Calculated properties

Crystal; Space group; Case; Theory; Remark; Result; experiment
ordered GaSe₀.₅S₀.₅; P6₃mc; -; PET-MAD-S 1.6+D3(BJ) (machine-learned potential); -; E_f -0.76 eV per atom; -
Pb2HfTiO6; Fm-3m; +1% biaxial strain in the (001) plane; r2SCAN; -; calculated lowest direct band-gap energy E_dir 2.883 eV; -
rock-salt gadolinium(III) nitride; -; (001) plane strained biaxially by -4.5%; PET-OMat-S (machine-learned potential); -; "strain energy per atom 74.63 meV atom⁻¹; direction-averaged in-plane stress σip (positive for tension) -19.31 GPa"; -
Mo4Cr4CN7; P3m1; +1.6% biaxial strain in the (0001) plane; PBE; doubtful; mean atomic volume 9.4 Å3/atom; -
calcium titanium trioxide; P4mm; -; PBEsol; without LO-TO splitting; maximum zone-center phonon frequency (no LO-TO splitting) 658 cm^-1; -
CsRbPtCl₆; F4̄3m; -; revPBE; -; calculated band gap 1.99 eV; -
Nb₂CN; I4/mmm; -; PBE; -; E_f -0.82 eV per atom; -
ZrSSe; P3m1; -; r2SCAN+D3(BJ); -; bulk modulus B 36 GPa; -
MgB₂H₈; P4₂nm; under biaxial strain of +1% in the (100) plane, other dimensions fixed; LDA; -; hole conductivity effective mass (directional harmonic mean) 1.785 mₑ; -
VMo₃C₂; Pc; (001) plane strained biaxially by -1%; PBEsol; -; mean atomic volume 11.7 Å3/atom; -
ordered Ba₀.₅Sr₀.₅Cl₂; P4/mmm; -; TPSS; doubtful; hole conductivity effective mass (directional harmonic mean) 1.166 mₑ; -
ordered In₀.₇₅Ga₀.₂₅As; P4̄3m; ε = +1.6% along [111], all other strain components zero; PBE+D3; -; "strain energy per atom 1.897 meV atom⁻¹; axial stress under uniaxial loading (tensile positive) 1.614 GPa"; -
PbGeCTe; P3m1; -; RPBE; -; "N(E) within ~0.2 eV of EF 0.233 states/eV per atom; ⟨vF⟩ 12.71 10⁵ m/s"; -
Sc3In2N5; I4/mmm; +0.5% biaxial strain in the (001) plane; PBE; without LO-TO splitting; maximum zone-center phonon frequency (no LO-TO splitting) 612 cm^-1; -
MnPt₅Ni₆; P4/mmm; (001) plane strained biaxially by +2%; PET-OMat-S (machine-learned potential); -; mean atomic volume 13.3 Å3/atom; -
ScFeB₄; Pbam; -; PBE; -; E_f -0.67 eV per atom; -
KLaHf₂O₆; Pmm2; -; vdW-DF-cx; -; calculated lowest direct band-gap energy E_dir 3.720 eV; -
sodium lutetium sulfide; R3̄m; strained +1.2% in shear between [11̄00] and [112̄0]; r2SCAN; -; softest optical mode frequency at q = 0 (negative if unstable) 120.8 cm^-1; -
GeSi3O8; C2; +2.4% biaxial strain in the (001) plane, other dimensions held; SCAN; -; hole conductivity effective mass (directional harmonic mean) 2.408 mₑ; -
ZrIrSi₂; Pmn2₁; same cell size and shape as TiIrSi₂; PBE; -; N(E) within ~0.2 eV of EF 0.429 states/eV per atom; -
Al₂TaNbS₈; C2; (001) plane strained biaxially by -1.5%; PBEsol; -; "lattice parameter a 7.591 Å; lattice constant b 9.787 Å; unit-cell parameter c 7.799 Å; crystal density 3.349 g/cc; average nearest-neighbor distance 2.264 Å; shortest Nb–neighbor distance in the first coordination shell 2.275 Å"; -
Sb4Se3Te3; P-1; -; PBE+D3(BJ); "doubtful: it relaxed to a cell whose proportions differ from the given one's by over 8%; without LO-TO splitting"; maximum zone-center phonon frequency (no LO-TO splitting) 187 cm^-1; -
MnFePtNi₉; Amm2; uniaxial strain ∥ [100]: +4.5%; PBEsol; -; calculated band gap 0.00 eV; -
titanium orthosilicate; C2; (010) plane strained biaxially by +1%; PBEsol; -; "lattice parameter a 14.46 Å; lattice constant b 5.127 Å; unit-cell parameter c 9.409 Å; crystal density 2.538 g/cc; average nearest-neighbor distance 1.692 Å; shortest Ti–neighbor distance in the first coordination shell 1.793 Å"; -
ordered GaP₀.₅As₀.₅; P3m1; -; PBEsol; -; mean atomic volume 21.3 Å3/atom; -
face-centered cubic metallic rhodium; -; -; PBEsol; -; "N(E) within ~0.2 eV of EF 1.306 states/eV per atom; ⟨vF⟩ 6.115 10⁵ m/s; Voigt–Reuss–Hill shear modulus 172.5 GPa; Young's modulus E in the Hill approximation 432.2 GPa; elastic tensor component C11 464.3 GPa; elastic tensor component C12 205.1 GPa"; shear modulus = 150 GPa (298 K), Young's modulus = 386.4 GPa (fcc), C11 = 413 GPa (fcc, 300 K), C12 = 194 GPa (fcc, 300 K)
Na₃In; Fm3̄m; same cell size and shape as Na₃Hg; LDA; without LO-TO splitting; maximum zone-center phonon frequency (no LO-TO splitting) 189 cm^-1; -
FeSi-type osmium monosilicide; -; -; PBE; -; "crystal density 13.22 g/cc; average nearest-neighbor distance 2.391 Å; lattice parameter a 4.787 Å; average nearest-neighbor distance at the 13-coordinate Os site 2.740 Å"; density = 13.704 g/cm³ (X-ray), a = 4.729 Å (cubic)
CaCuP; P6₃/mmc; ε = +3% along [0001], all other strain components zero; LDA; -; N(E) within ~0.2 eV of EF 0.184 states/eV per atom; -
AuNiSn₂; P3m1; -; PBEsol; -; E_f -0.19 eV per atom; -
trigonal trimagnesium diarsenide; -; -; PET-OMat-S (machine-learned potential); -; "Voigt–Reuss–Hill shear modulus 21.80 GPa; Young's modulus E in the Hill approximation 57.52 GPa; elastic tensor component C11 98.43 GPa; elastic tensor component C12 44.97 GPa; elastic tensor component C13 29.81 GPa; elastic tensor component C33 78.25 GPa"; -
trigonal tellurium; -; -; HSE06; -; calculated band gap 0.62 eV; band gap = 0.33 eV (0 K)